- perovskite SrZrO3 with 1 La and 1 Na both substituting for Sr per 8 formula units, lowest arrangement found, stress-free, space group Pm, pseudocubic axes a ≤ b ≤ c: PBEsol on r2SCAN+rVV10 geometries (remark: not checked against measurements) mean Born effective charge of Na along a 1.24 e, mean Born effective charge of Na along b 1.17 e, mean Born effective charge of Na along c 1.13 e, mean Born effective charge of Zr along a 5.90 e, mean Born effective charge of Zr along b 5.90 e, mean Born effective charge of Zr along c 5.86 e